{"formula": "Ti0.25Hf0.75B2", "sg": "P6/mmm", "case": "random alloy", "xc": "r2SCAN meta-GGA", "enthalpy of mixing [meV atom⁻¹]": 17.7, "regular-solution coefficient of the mixing energy [eV per shared site]": 0.283, "theoretical density [g/cm³]": 9.68, "(V − V_Vegard)/V_Vegard [%]": 0.5}
{"formula": "InGaZnO₄ (indium gallium zinc oxide)", "sg": "P2/m", "case": "W dopant on an In site neighboring a Ga vacancy, ordered alloy phase", "xc": "HSE06 hybrid DFT", "remark": "W_In–v_Ga can rearrange into a lower defect; v_Ga can rearrange into a lower defect", "binding energy (W(In)²⁺ + V(Ga)³⁻ → (W(In)-V(Ga))⁻, energy released on pairing) [eV]": 2.24}
{"formula": "InAl₃P₄", "sg": "P4̄3m", "case": "P-on-In antisite", "xc": "r2SCAN with HSE06 band edges", "300 K emission peak width (FWHM) for capture of a VBM hole by the +1 charge state [eV]": 0.28}
{"formula": "Pb7SnTe8", "sg": "Fm-3m", "case": "(311) surface, ending in half a plane of Pb over 4 Te, from the bulk band edges", "xc": "HSE06 hybrid DFT", "ionization energy [eV]": 4.30}
{"formula": "Sr₂Ag₂NiO₂Se₂", "sg": "I4/mmm", "xc": "r2SCAN meta-GGA", "net magnetization [μ_B/atom]": 0.00}
{"formula": "Ag₂GeS₃", "sg": "Cmc2₁", "case": "S-on-Ge antisite", "xc": "r2SCAN with HSE06 band edges", "remark": "further charges may be stable", "number of unpaired electrons (q = 0)": 0.00, "number of unpaired electrons (q = -1)": 1, "number of unpaired electrons (q = -2)": 0.00}
{"formula": "NaNdS₂ (101̄1)", "sg": "R3̄m", "case": "outermost layer a half layer of Na, subsurface S, from the bulk band edges", "xc": "HSE06 hybrid DFT", "remark": "4f levels left out", "ionization energy [eV]": 5.75}
{"formula": "α-strontium carbodiimide", "case": "Sr self-interstitial, under the most favorable growth conditions for the defect", "xc": "r2SCAN with HSE06 band edges", "remark": "further charges may be stable", "defect formation enthalpy with the Fermi energy at midgap [eV]": 1.18}
{"formula": "BaPtZnSn2", "sg": "P4/nmm", "case": "(001) surface, ending in Pt over 2 Sn and, on the other side, ending in Ba over Sn", "xc": "r2SCAN meta-GGA", "mean E_surf [J m⁻²]": 1.00, "average isotropic surface stress (positive = tensile) [N/m]": 0.1}
{"formula": "Cu₂HgSiS₄", "sg": "Pmn2₁", "case": "Mg dopant on a Cu site", "xc": "r2SCAN with HSE06 band edges", "remark": "further charges may be stable", "(+/0) thermodynamic transition level above the valence band edge [eV]": 1.62, "(+/0) thermodynamic transition level below the conduction band edge [eV]": 0.02}
{"formula": "Ca₆Ag₁₆N (211)", "sg": "Im3̄m", "case": "outermost layer a half layer of Ca₂Ag₂, subsurface 2 Ag", "xc": "r2SCAN meta-GGA", "E_surf [J m⁻²]": 0.91}
{"formula": "B20 PtAl (100)", "case": "outermost layer PtAl, subsurface PtAl", "xc": "r2SCAN meta-GGA", "scalar surface stress ½ Tr f (positive if tensile) [N/m]": 1.9}